Computed values

Al5La2Zn12(10-11) surface (space group R-3m) was studied in r2SCAN meta-GGA, where its non-dissociative CO2 adsorption energy with the r2SCAN functional equals -1.03 eV.
HgMgP4Si2 (space group I-4) was studied in r2SCAN meta-GGA, where its G-modulus equals 41 GPa and its Young modulus equals 106 GPa.
Within r2SCAN meta-GGA, GeV5 (space group Cmmm) is found to have an elongation of the equilibrium crystal shape of 1.07, a Wulff shape flatness of 1.06, an area fraction of the dominant facet family in the Wulff shape of 35 %, an average surface energy of the equilibrium crystal shape of 2.46 J/m2, a 5 nm particle formation energy of 0.044 eV atom⁻¹ and an ECS sphericity of 0.94.
ClHMgS (space group P6_3mc) was studied in the RPA on parting layers (on PBEsol's orbitals, with r²SCAN+rVV10's spacing and relaxation), where its RPA interlayer binding energy equals 16.2 meV/Å^2.
Within r2SCAN meta-GGA, Cs2BaNb2O7 (space group Fmm2) is found to have a volume of 16.8 Å3/atom.
Within r2SCAN meta-GGA, InSnTe (space group R-3m) is found to have a K0 of 20 GPa.
BGaIr2 (space group Cmcm) was studied in HSE06 hybrid DFT, where its computed bandgap equals 0.00 eV.
The (110) surface of Cd3BeTe4 (space group I-42m) was studied in band alignment in G0W0 (on r²SCAN's bands), where its ionisation potential of the most stable crystal face from one-shot GW equals 6.36 eV and its G0W0 electron affinity equals 4.03 eV.
Lu3S4 (space group I4/mmm) was studied in r2SCAN meta-GGA, where its elongation of the equilibrium crystal shape equals 1.27, its Wulff shape flatness equals 1, its area fraction of the dominant facet family in the Wulff shape equals 72 %, its average surface energy of the equilibrium crystal shape equals 0.642 J/m2, its 5 nm particle formation energy equals -2.117 eV atom⁻¹ and its ECS sphericity equals 0.80.
Within r²SCANh, Ag16Ca7Se16Tl (space group P-3m1) is found to have a highest magnetic moment on any atom of 0.09 Bohr magnetons and a μ_0M_s of 0.01 T.
URu2Pt (space group P4/mmm) was studied in r2SCAN meta-GGA, where its volume equals 16.1 Å3/atom.
Within HSE06 hybrid DFT, Cd2MgTe4Zn (space group I-4) is found to have a computed smallest direct band-gap energy Eg,dir of 2.12 eV.
Within r2SCAN meta-GGA, Ni7Sn(0001) surface (space group P-6m2) is found to have a specific surface energy of 1.65 J/m2.
Within r²SCANh, 2H-LiS2Ta is found to have a computed smallest direct band-gap energy Eg,dir of 2.21 eV, a computed band-gap energy (incl. SOC) of 1.23 eV, a density of 6.72 g/cm3 and a decomposition energy ΔEd (compound minus competing phases) of -57 meV atom⁻¹.
Within r2SCAN meta-GGA, strontium indium sulfide (SrIn2S4) (space group Imma) is found to have an enthalpy of formation of -1.15 eV atom⁻¹.
AuCu3-type Pd3Y was studied in r2SCAN meta-GGA, where its density equals 9.87 g/cm3, its decomposition energy ΔEd (compound minus competing phases) equals -109 meV atom⁻¹, its atomization energy per atom equals 4.99 eV atom⁻¹ and its density of states at the Fermi energy equals 0.31 per eV per atom.